DFT results

PET-MAD-S 1.6 (machine-learned potential) predicts that the (001) surface of LaO3 in Cmcm (8.3 Å film) has a surface energy σ of 0.71 J/m².
WC gives the (112̄0) surface plane of hafnium zirconium oxide HfZrO in P3m1, No. 156 (6.5 Å thick film) (remark: doubtful: it includes the strain energy of another functional's geometry) a surface energy σ of 2.24 J/m².
r²SCAN+SOC gives the (101̄1) intermetallic Mg₄Au₂In surface in R3̄m, No. 166 (4.0 Å thick film) (remark: doubtful: it includes the strain energy of another functional's geometry) a surface energy σ of 0.90 J/m².
r²SCAN gives the (100) intermetallic LiSrBi surface in P4/nmm, No. 129 (7.2 Å thick film) a surface energy σ of 0.70 J/m².
PBEsol predicts that the (101̄0) surface plane of palladium nickel telluride Pd₂NiTe₆ in P3̄1m, No. 162 (11.9 Å thick film) has a surface energy σ of 0.70 J/m².
MACE-MPA-0 (machine-learned potential) predicts that the (001) surface of Ni2Cu in C2/c (10.1 Å film) has a surface energy σ of 1.80 J/m².
LDA (VWN) gives the (100) intermetallic Ti₂NbZn surface in I4/mmm, No. 139 (7.9 Å thick film) (remark: doubtful: it includes the strain energy of another functional's geometry) a surface energy σ of 2.17 J/m².
LDA predicts that the (110) intermetallic HfZr₄Zn surface in P4/mmm, No. 123 (8.9 Å thick film) (remark: doubtful: it includes the strain energy of another functional's geometry) has a surface energy σ of 1.74 J/m².